DFT results

At the r2SCAN+rVV10 level, the P21/c monoclinic phase of Hf0.5Zr0.5O2 with Ti dopants occupying 12.5% of cation sites (in-plane lattice fixed to the polar phase's (111) plane at +2% biaxial strain, most stable orientation of this phase, one Hf14Zr14Ti4O64 special quasirandom structure) shows a volume per cation site of 32.93 Å³ and a mean in-plane stress (positive if tensile) of -1.9 GPa.
At the DFT (r2SCAN) level, the recoil ejection of WCl from the surface of initially clean W(110) with 10.6 Cl atoms added per nm² (recoil group: whole WCl, direction: outward normal, W-W bonds to surface: 10, depth of group's W below highest atom: 2.38 Å, cell: 0.85 nm², temperature: 0 K) (remark: this method missed its lab check on differences between elements' cohesive energies) shows a frozen-atom removal energy (to take neutral WCl far away with every atom frozen) of 8.42 eV.
According to RPBE//rev-vdW-DF2, the reaction Pt(CH3)3(Cp)* → Pt(CH3)2(Cp)* + CH3* on Si-terminated PtSi(011) (axes b < a < c) precovered with 3.8 N(CH3)2 per nm² (1.58 nm² of surface per periodic cell) (remark: it binds differently on the clean surface) has an energy of the transition state less that on the clean surface, both relative to the gas of 1.25 eV.
According to PBEsol ΔSCF on HSE06 geometries, an O atom (bonded to 2 Si at 1.66 Å with an angle of 165°; 3.2 Å from the defect's centre; 2.8 Å into the amorphous SiO2 from the SiO2/HfO2 interface nearest the channel's lower face) at a Si dangling bond (backed by two Ge and one Si) with added F (charge 0; at the Si0.75Ge0.25/SiO2 interface at the channel's lower face) in a stack of HfO2 with an interfacial layer of SiO2 on Si0.75Ge0.25(001) strained to match silicon (remark: atoms' shifts narrowly missed their lab check; one small model of the interface; the alloy is an ordered stand-in) has a core-level O 1s binding-energy shift (relative to the mean line inside the amorphous SiO2 on the channel's upper face without the defect) of 0.42 eV, an initial-state part of the O 1s shift (relative to the mean line inside the amorphous SiO2 on the channel's upper face without the defect) of 0.58 eV and a final-state (screening) part of the O 1s shift (relative to the mean line inside the amorphous SiO2 on the channel's upper face without the defect) of -0.16 eV.
At the r2SCAN-D4/SMD//B3LYP-D4 level, the aqueous cleavage of the Si-Si bond of Si(OH)3-Si(OH)3 (a cluster model of silicon) by water (3 further explicit waters, in pure water, associative path) (remark: this method missed its lab check; the change with temperature is unreliable) shows a log10 of the Eyring rate per bond in s⁻¹ (80 °C, in pure water) of -4.3 and a log10 of the Eyring rate per bond in s⁻¹ (160 °C, in pure water) of -3.0.
According to harmonic transition-state theory on rev-vdW-DF2, the reaction Ta(CH3)3Cl2* → Ta(CH2)(CH3)2Cl2* + H* on Al-terminated Al3Ta(110) precovered with 3.6 CH3CH(CH2)CH3 per nm² (1.4 nm² of surface per periodic cell) (remark: this method missed its lab check on clean surfaces' barriers; the layer rearranges into a higher form than its reference, and a lower one may exist; may be too fast, as any rise to the separated fragments isn't counted) has a log10 of the forward rate constant in s⁻¹ (200 °C) of -4.0, a log10 of the forward rate constant in s⁻¹ (300 °C) of -1.3, a log10 of the forward rate constant in s⁻¹ (400 °C) of 0.5 and a log10 of the reaction probability per collision from the gas (300 °C, if the layer doesn't block it) of -15.4.
According to HSE06 on r2SCAN+rVV10 geometries, Pca2₁ HfO2 with 6.25% Y on cation sites, compensated by vacancies on 1.56% of O sites (biaxially strained (+3%) (111) film, single Hf30Y2O63 SQS, coherent polarization reversal through the tetragonal structure) (remark: not checked against measurements; the tetragonal structure is no minimum here, so the path may pass by others) has a switching barrier of 33.9 meV per formula unit.
According to ωB97M-V//ωB97X-D3(BJ), the gas-phase protolysis SiH3N(CH3)2 + CH3CH(CH3)OH → SiH3OCH(CH3)2 + HN(CH3)2 has a Eckart tunneling factor at the highest transition state (100 °C) of 2.6, a Eckart tunneling factor at the highest transition state (200 °C) of 1.8, a Eckart tunneling factor at the highest transition state (300 °C) of 1.5 and a Eckart tunneling factor at the highest transition state (400 °C) of 1.3.
At the LC-ωPBE-D3(BJ)/SMD//B3LYP-D4 level, the aqueous-phase Si-H cleavage reaction between HF and the SiH(SiH3)2-H cluster representing silicon (extra explicit waters: 6, etchant: 1 M, mechanism: associative) (remark: this method missed its lab check) shows a Gibbs energy of the reactant complex relative to the separated reactants (25 °C) of 27.9 kJ/mol, a Gibbs energy of the first transition state relative to the separated reactants (Si-F forms and 2 H transfers, 25 °C) of 80.5 kJ/mol, a Gibbs energy of the intermediate relative to the separated reactants (adduct, 25 °C) of 75.9 kJ/mol, a Gibbs energy of the second transition state relative to the separated reactants (Si-H breaks and H transfer, 25 °C) of 87.0 kJ/mol and a Gibbs energy of the product complex relative to the separated reactants (25 °C) of -18.7 kJ/mol.
According to DD-PBE0 on HSE06 geometries, a defect pair of an oxygen vacancy and aluminum incorporated on the lanthanum sublattice in hexagonal La2O3 (charge +1, spin 1/2, on the O site with 6 La at a mean 2.73 Å, about Cs symmetry, nucleus: La with 7 O at 2.32 to 2.73 Å, 7.43 Å from the atom with the most spin, mean of 2 alike) (remark: the isotropic part lacks core polarization) has an isotropic ¹³⁹La hyperfine coupling a of 11.2 MHz and an axial ¹³⁹La hyperfine coupling b (A∥ = a + 2b) of 0.18 MHz.
At the HISS level, Si on Hf's site near the interface of monoclinic HfO2(001) on amorphous SiO2 (3.9 Å into monoclinic HfO2 from interface 1, site bonded to 7 O) (remark: one site in one model; the same calculation in HSE06 missed its lab check) shows an effective correlation energy U (charge -1) of 0.06 eV.
According to harmonic transition-state theory on r2SCAN+rVV10//rev-vdW-DF2, the elementary step WF6* → WF5* + F* on tetragonal WSi2(112) (Si termination) with N(CH3)2 pre-adsorbed at 3.2 per nm² (1.24 nm² of surface per periodic cell) (remark: the same calculation in rev-vdW-DF2 missed its lab check on clean surfaces' barriers; may be too fast, as any rise to the separated fragments isn't counted) has a log10 of the forward rate constant in s⁻¹ (200 °C) of 8.0, a log10 of the forward rate constant in s⁻¹ (300 °C) of 8.7 and a log10 of the forward rate constant in s⁻¹ (400 °C) of 9.3.
At the r2SCAN+rVV10//rev-vdW-DF2 level, MoOF4* → MoOF3* + F* on Mo(110) with 10.7 × 10¹⁴ F atoms/cm² present beforehand (1.12 nm² of surface per periodic cell) (remark: the same calculation in rev-vdW-DF2 missed its lab check on clean surfaces' barriers; the layer has a lower arrangement that the search missed; the layer rearranges into a higher form than its reference, and a lower one may exist) shows an energy of the transition state relative to the gas-phase reactant of -2.87 eV and an energy of the transition state less that on the clean surface, both relative to the gas of 1.23 eV.
At the HSE06 ΔSCF on r2SCAN+rVV10 geometries level, a C atom (bonded to 3 H and N; one of 4 alike) of intact adsorbed SiMe2(NMe2)2 on fluorinated wurtzite ZnO(10-10), with 11.9 F per nm² (coverage 0.75 per nm²) (remark: its lab check passed, but had no case like this; the surface is metastable, as it has a lower form; a bond of the surface opens) shows a core-level C 1s binding energy (from the vacuum level of the adsorbate-free surface, calibrated to one measured line) of 291.98 eV.
At the RPBE on r2SCAN geometries level, an extra In atom in amorphous Ta40W35Si25 (relaxed from the largest voids, mean over sites) (remark: the same calculation in r2SCAN missed its lab check; a learned potential made the glass; some hops end in hardly any well; an estimate, as the glass settled further at some sites; single hops understate the barrier to diffusion) shows a solution energy at the easiest hop's saddle (against bulk In) of 3.72 eV.
At the ωB97M-V/SMD//B3LYP-D4 with no outer waters level, the formation of [MoOF(OH)3(H2O)]⁻ from [MoO(OH)4]⁻ and HF in water (remark: not checked against measurements, and ωB97M-V/SMD's mean absolute error on binding constants is 9.3 log units) shows a log10 of the equilibrium constant at 25 °C of 5.7 and a standard Gibbs energy of reaction at 25 °C of -32.5 kJ/mol.